Within RPBE on r2SCAN geometries, one impact of a neutral 50 eV Ar atom on chlorinated monoclinic HfO2(-111) with 2.3 terminal and 6.9 bridging Cl per nm² (incident along the normal, on a line that passes 0.48 Å from Cl 1.1 Å above the top and 1.72 Å from Hf 0.6 Å below the top, slab at 0 K) (remark: not checked against measurements; one trajectory, not a mean) is found to have a reaction energy for initial slab + free projectile → relaxed slab + outgoing species at rest of 1.14 eV.